| crystal | symmetry | case | method | remark | result |
|---|---|---|---|---|---|
| Si-Si bond oxidation by H$_2$O$_2$ in water (silicon cluster model SiH$_2$(SiH$_3$)-SiH$_3$) | - | explicit solvation by 2 extra waters, 1 molar etchant, oxidation in more than one elementary step | PBE0-D3(BJ)/SMD//B3LYP-D4 | this method missed its lab check | relative Gibbs energy of the pre-reactive complex (25 °C, separated reactants as zero) 23.8 kJ/mol; free energy of the Si–O bond-forming transition state TS1 relative to the isolated reactants at 25 °C 122.0 kJ/mol; Gibbs energy of the uncleaved intermediate referenced to infinitely separated reactants at 25 °C 111.1 kJ/mol; G(TS2) − G(separated reactants) at 25 °C (TS2: Si–O formation, Si–Si and O–O cleavage) 113.6 kJ/mol; ΔG of the product complex vs. separated reactants (25 °C) -441.5 kJ/mol |
| bare monoclinic HfO$_2$($\bar{1}$11) substrate | - | ordered monolayer of the carboxylic acid C7H5F9O2 (R-COOH → RCOO* + H*, R = 1H,1H,2H,2H-perfluorohexyl, H* on a surface anion), coverage 2.29 molecules nm⁻², 1 per surface cell | rev-vdW-DF2 | this kind of calculation missed its lab check | monolayer thickness (top atom of the uncoated surface to top atom of the molecules, excluding H) 6.5 angstrom |
| reaction Si2H6* + Cl* → SiH3SiH2* + HCl* on Si-terminated IrSi(011) (axes b < a < c) precovered with 8.9 Cl per nm² | - | lateral cell area: 1.57 nm² | r2SCAN+rVV10//rev-vdW-DF2 | not checked against measurements | reaction energy with each species adsorbed separately -1.08 eV |
| antipolar Pbca-Hf$_{0.25}$Zr$_{0.75}$O$_2$ with 6.25% of the host cations replaced by aluminum and 1.56% of the oxygen sites left vacant to compensate | - | zero external stress, random alloy modelled by one Zr$_{23}$Hf$_7$Al$_2$O$_{63}$ SQS | r2SCAN meta-GGA | not checked against measurements | shortest lattice parameter of the pseudocubic cell 5.023 angstrom; intermediate edge length of the pseudocubic cell 5.083 angstrom; longest pseudocubic lattice parameter 5.229 angstrom |
| beta-trisilicon tetranitride | - | vacant N site complexed with substitutional Hf on the Si site, N site with 3 Si ligands, mean bond length 1.73 Å, net spin moment 0 μB when the charge is +3 and 1 μB when it is +2, metastable geometry at charge +2 | DD-r2SCAN | one charge is never the lowest (negative U); one vibration describes it poorly; such barriers missed their lab check, and real ones can be far lower | classical hole-capture energy barrier from the crossing of the configuration-coordinate curves, initial charge +2 0.12 eV; hole capture barrier from Marcus theory (initial charge state +2) 0.11 eV |
| amorphous In-Ga-Zn oxide (In:Ga:Zn = 1:2:1) | - | O atom (neighbours Ga at 1.88 Å (which has 4 O), Zn at 2.00 Å (4 O), Zn at 2.06 Å (4 O), In at 2.37 Å (7 O)), defect-free, quenched sample 5 | HSE06 ΔSCF on r2SCAN geometries | not checked against measurements; a learned potential made the glass | oxygen 1s core-level binding energy minus its mean value in the film without defects -0.33 eV |
| an extra Hf atom in amorphous Ru72B28 | - | relaxed from the largest voids, mean over sites | r2SCAN meta-GGA | this method missed its lab check; a learned potential made the glass; single hops understate the barrier to diffusion | lowest barrier for a single hop 1.89 eV |
| bare ($\bar{1}$11) surface of monoclinic ZrO$_2$ | - | reaction Zr(acnac)* + Hacnac(g) → Zr(acnac)2* + H* (on O) (acnac = 4-iminopent-2-en-2-olate) at a top Zr atom (originally bonded to 6 O), A = 1.33 nm² per surface cell | HSE06-D3(BJ)//r2SCAN+rVV10 | not checked against measurements; a state may be metastable | ligand-uptake reaction energy -1.58 eV |
| O$_3$* → O$_2$* + O* on Ru(0001) precovered with 2.9 PF$_3$/nm² | - | lateral cell area: 1.02 nm² | optB88-vdW//rev-vdW-DF2 | the same calculation in rev-vdW-DF2 missed its lab check on clean surfaces' barriers; an adsorbed state may be short-lived; no saddle was found on the path | energy of the highest point on the proposed reaction path with respect to the isolated adsorbed products 6.55 eV |
| pristine Al(111) | - | ordered monolayer of the sulfonic acid C4H10O3S (R-SO3H → RSO3* + ½ H2, R = butyl), coverage 4.15 molecules nm⁻², 2 per surface cell | optB88-vdW on rev-vdW-DF2 geometries | this kind of calculation missed its lab check; such changes were mostly too negative; noisy by about 0.05 eV; a thicker slab binds a little more weakly | work function difference (coated minus uncoated) -0.87 eV |
| gaseous Ga(OH) | - | name: hydroxogallium | binary-encounter-Bethe (BEB) theory on G0W0 levels//ωB97X-D3(BJ) | not checked against measurements | electron energy at the ionization cross section maximum 82 eV |
| hexagonal lanthanum sesquioxide | - | substitutional N on the O site complexed with substitutional Al on the La site, charge +2, at a 4-fold site of O, C1 symmetry, local vibrational mode: the highest of 5, mainly a stretch of O-N | r2SCAN meta-GGA | its lab check passed, but had no case like this | harmonic ¹⁴N → ¹⁵N isotope shift for the defect N atom -18.8 1/cm; ¹⁶O → ¹⁸O isotope shift of the harmonic frequency for an O atom 1.38 Å from the defect N atom -25.9 1/cm |
| nickel disilicide (NiSi$_2$) | Fm$\bar{3}$m | O$_\text{i}$ migration, at 1 bar O$_2$, assuming a dilute solution and no compound formation | r2SCAN+rVV10 + harmonic transition-state theory on rescaled r2SCAN geometries and vibrations | not checked against measurements; beyond the dilute limit, so only a formal value | log10 permeability in atoms/(m·s) at 100 °C 20.0; log10 permeability in atoms/(m·s) at 400 °C 19.2; log10 permeability in atoms/(m·s) at 800 °C 18.9 |
| Re | P63/mmc | free-standing 2.23 nm thick (0001) film, 10 atomic layers | PBEsol + non-self-consistent spin-orbit coupling on rescaled r2SCAN geometries | - | N(E$_F$) 0.669 states/(eV atom) |
| F-transfer step from adsorbed SiHF$_3$ to the Rh(100) surface, SiHF$_3$* → SiHF$_2$* + F* | - | - | harmonic transition-state theory on r2SCAN+rVV10//rev-vdW-DF2 | the same calculation in rev-vdW-DF2 missed its lab check on barriers; it probably has a faster way to split; DFT didn't follow the whole path | 200 °C forward rate constant, log10(k/s⁻¹) 5.6; 300 °C forward rate constant, log10(k/s⁻¹) 6.7; 400 °C forward rate constant, log10(k/s⁻¹) 7.5; log10 of the reverse rate constant in s⁻¹ at 300 °C, per site at unit coverages 8.6; log10 of the fraction of gas-phase collisions with the surface that lead to reaction at 300 °C -5.7 |
| gallium(III) antimonide (GaSb) | - | Ga antisite on the Sb site, most stable geometry for each charge state | HSEsol | not checked against measurements | trap level E$_t$ − E$_v$ (-/2-) 0.18 eV; pressure coefficient of the (-1/-2) transition level relative to the valence band maximum 3 meV/GPa; pressure coefficient of E$_C$ − ε(-1/-2) 139 meV/GPa |
| (101) α-cristobalite SiO$_2$ bearing 4.9 Si-H bonds per nm² | - | etch step (*O)3SiH + HF(g) + H2O(g) → (*O)2SiHF + *OH + H2O(g) (HF breaking the Si-O back bond, with H2O as the proton's relay), 1.63 nm² slab model | HSE06-D3(BJ)//r2SCAN+rVV10 with a ωB97M-V cluster correction | r2SCAN+rVV10 missed its lab check on barriers | forward barrier from the adsorbed state 0.96 eV; saddle-point energy relative to the separated-reactant asymptote 0.21 eV; ΔE‡_rev (adsorbed products → TS) 0.60 eV |
| tetragonal SrTiO3 | I4/mcm | Ag on Ti's site, charge -2, spin 1/2, about Ci symmetry, nucleus: Ti with 6 O at 1.84 to 2.01 Å, 3.89 Å from the atom with the most spin, mean of 2 alike | PBEsol on HSE06 geometries | hardly checked against measurements for such a metal; some of the distortion may be the host's own | ⁴⁷Ti isotropic hyperfine coupling constant -9.52 MHz; dipolar hyperfine constant T for ⁴⁷Ti (A∥ = a$_{iso}$ + 2T) -1.94 MHz |
| Al(CH3CH(CH2)CH3)(iPr-amd) adsorbed on Al-terminated NiAl(100) | - | iPr-amd: N,N'-diisopropylacetamidinate | rev-vdW-DF2 | - | max. C-N bond length (adsorbate) 1.57 angstrom |
| intermediate in the gas-phase ligand-exchange reaction MoH(O)$_2$Br + BH$_3$ → MoH$_2$(O)$_2$ + BH$_2$Br | - | singlet, whose only reacting bonds are the old Mo-Br and the new Mo-H, off the path | r2SCAN-D4//ωB97X-D3(BJ) | not checked against measurements | relative enthalpy at 298 K (vs. separated reactants) -149.0 kJ/mol |
| elemental silicon (Si) | Fd$\bar{3}$m | (100) cleavage with Sb replacing Si atoms at the fracture plane, Sb areal density 1.69 nm⁻², i.e. 1 per 4 in-plane primitive cells, uncharged cell, interlayer spacing 1.36 Å at the cut | r2SCAN meta-GGA | - | max. atomic magnetic moment (rigid opening displacement δ = 2.2 Å) 0.18 μ_B; max. atomic magnetic moment (rigid cleavage, fully separated) 0.20 μ_B |
| aqueous-phase hydrolysis of the Ge-O linkage by water in the Ge(SiH$_3$)$_3$-OH cluster representing SiGe | - | adduct-free direct route in pure H₂O, 3 explicit waters in addition to the reactants | PBE0-D3(BJ)/SMD//B3LYP-D4 | this method missed its lab check; the change with temperature is unreliable | log10 of the reaction rate per bond in 1/s from the Eyring equation for pure water at 80 °C -4.5; log10 of the reaction rate per bond in 1/s from the Eyring equation for pure water at 160 °C -2.9 |
| gaseous W(HCOO)Br4 | - | - | ωB97M-V//ωB97X-V | - | GS spin multiplicity 2 |
| pristine Ni(111) | - | ordered monolayer of the phosphonic acid C2H7O3P (R-PO(OH)2 → RPO3H* + ½ H2, R = ethyl), coverage 4.81 molecules nm⁻², 1 per surface cell | optB88-vdW on rev-vdW-DF2 geometries | not checked against measurements | energy change per molecule on reaction of the gas with the uncoated surface (negative if energy is released) -1.79 eV |
| monoclinic β-Ga$_2$O$_3$ (C2/m) with 4.17% of the Ga atoms replaced by Re (1.6×10²¹ cm⁻³) | - | neutral dopant in a periodic supercell, site coordinated by 6 O, undoped r2SCAN lattice parameters, C$_s$ site symmetry, without SOC | HSE06 on r2SCAN geometries | not checked against measurements | Ω$_{cell}$ × rms electron–dopant matrix element M$_{kk}$′ for k and k′ 0.67 Å⁻¹ apart at 1.21 eV from the band edge 58 eV Å³ |
| outdiffusion of atomic nitrogen at the silicon/titanium-terminated Ti$_5$Si$_3$(0001) surface | - | least tightly bound of 2 adsorbed N per cell (4.2 per nm²), returning to its most stable surface site from its most stable site up to 2.15 Å below, with the others kept on the surface | r2SCAN+rVV10 + harmonic transition-state theory on rescaled rev-vdW-DF2 geometries and vibrations | not checked against measurements; the slab may have a lower magnetic state; a whole plane shifted sideways, so it may depend on the slab's size; a lower route may have been missed; rough, as the saddle is mainly a motion of other atoms | log₁₀ k (T = 200 °C, k in s⁻¹) -21.3; log₁₀ k (T = 300 °C, k in s⁻¹) -15.3; log₁₀ k (T = 400 °C, k in s⁻¹) -11.1 |
| amorphous In-Ga-Zn oxide (In:Ga:Zn = 2:1:2) | - | Zn atom (bonded to 4 O at 1.91 to 2.05 Å), defect-free, quenched sample 7 | r2SCAN meta-GGA | such values missed their lab check; a learned potential made the glass | C_Q(⁶⁷Zn) -20.5 MHz; EFG asymmetry parameter η 0.40 |
| Si(OH)$_2$F-OH + OH⁻ in water (Si-O bond cleavage) | - | 3 additional explicit water molecules, 1 M etchant, associative mechanism | PBE0-D3(BJ)/SMD//B3LYP-D4 | this method missed its lab check | relative Gibbs energy of the pre-reactive complex (25 °C, separated reactants as zero) -27.9 kJ/mol; free energy of the Si–O bond-forming transition state TS1 relative to the isolated reactants at 25 °C 24.5 kJ/mol; Gibbs free energy change for forming the intermediate adduct from the separated reactants at 25 °C -14.3 kJ/mol; free energy at 25 °C of the transition state TS2 for Si–O cleavage with 2-fold H transfer relative to the reactants at infinite separation 24.6 kJ/mol; ΔG of the product complex vs. separated reactants (25 °C) -28.1 kJ/mol |
| hydroxylated w-ZnO(0001) with a bridging OH coverage of 5.6 nm⁻² | - | surface O atom (bonded to Zn, and to Si of the adsorbate; accepting an H bond from O; 0.6 Å above the adsorbate-free surface's top heavy atom) beside reacted SiH2Cl2 (split into ClH2Si (on O) and Cl (on Zn)), areal coverage of 0.92 per square nanometer | HSE06 ΔSCF on r2SCAN+rVV10 geometries | its lab check passed, but had no case like this; the slab has an unscreened polarization field; the slab's own field lowers the top's lines by roughly 0.2 eV against the substrate's; other products may be lower | E$_B$(O 1s) (adsorbate-free surface E$_{vac}$ = 0, calibrated to one experimental line) 533.86 eV; E$_B$(O 1s) − E$_B$(substrate O 1s) 0.75 eV |
| a free-standing (100) film of 6 cation layers cut from polar orthorhombic (Pca21) HfO2 | - | polar axis c, 1×2 cell, bare, doped with 1 Nb for Hf and 1 N for O per 51 Å² cell, dopants in the second cation layer | one-shot HSE06 on r2SCAN+rVV10 orbitals and geometries | not checked against measurements; the doped film is only metastable; the k-mesh can miss a band edge | E$_{vac}$ − E$_{VBM}$ at the surface closest to the dopants 8.29 eV; ionization energy at the surface far from the dopants 8.45 eV; electron affinity (E$_{vac}$ − E$_C$), near-dopant face 3.57 eV; depth of the conduction band minimum below the vacuum level of the far face 3.73 eV; theoretical energy gap (counting any surface states) 4.72 eV |
| zinc telluride (ZnTe) | F$\bar{4}$3m | mode I cleavage on (100), complementary Zn- and Te-terminated surfaces, initial interplanar distance 1.53 Å at the cleavage plane | PBEsol on rescaled r2SCAN geometries | not checked against measurements; may depend on the slab's thickness | unrelaxed work of separation (both surfaces combined) 2.72 J/m2 |
| amorphous InGaZnO4 of low density (4.75 g/cm³) | - | O atom (neighbours Ga at 1.85 Å (which has 4 O), Ga at 1.91 Å (4 O), In at 2.32 Å (6 O); 3.11 Å from the defect) at an O vacancy with one H 4.1 Å away (charge 0; as H on metal; the missing O was bonded to 1 In and 2 Ga; the metals nearest to the vacant site are In at 1.7 Å, Ga at 2.3 Å, Zn at 2.3 Å, Zn at 3.8 Å and Ga at 3.8 Å) | LAK on r2SCAN geometries | not checked against measurements; a learned potential made the glass; this form is never the stable one in HSE06 | ¹⁷O isotropic hyperfine coupling constant -75.9 MHz; smallest-magnitude principal component of the oxygen-17 hyperfine interaction -65.1 MHz; ¹⁷O hyperfine tensor eigenvalue of second-largest magnitude -65.8 MHz; largest-magnitude ¹⁷O A-tensor principal component -96.8 MHz |